η-Sn4Au (#68) (under biaxial strain of -0.75% in the (010) plane) was studied in PBEsol, where its density of states within about 0.2 eV of the Fermi energy equals 0.432 states/eV per atom, its strain energy equals 0.566 meV atom⁻¹ and its average in-plane stress (σ_xx + σ_yy)/2 (tensile > 0) equals -0.539 GPa.
Within LDA, GaBP2 (#115) is found to have a stiffness matrix element C44 of 100.8 GPa, a Voigt-Reuss-Hill Poisson ratio ν_VRH of 0.225, an empirically estimated Vickers hardness of 12.66 GPa, a polycrystalline longitudinal sound velocity of 7.828 km/s, an aggregate shear-wave velocity V_S of 4.666 km/s and a Debye temperature from elastic constants of 618.6 K.